Simulation summary

Formula; Symmetry; Case; Method; Result
cubic SrTiO3; Pm-3m; S on O's site; r²SCAN; "minimum S–O interatomic distance in charge state +4 1.58 Å; S off-site displacement, q = +4 0.13 Å"
zircon-type HfSiO4; -; S_O; DD-RSH-CAM; "minimum S–O interatomic distance in charge state +4 1.59 Å; S off-site displacement, q = +4 1.05 Å; minimum S–O interatomic distance in charge state +2 1.65 Å; S off-site displacement, q = +2 0.75 Å; minimum S–Si interatomic distance in charge state 0 1.99 Å; S off-site displacement, q = 0 0.10 Å"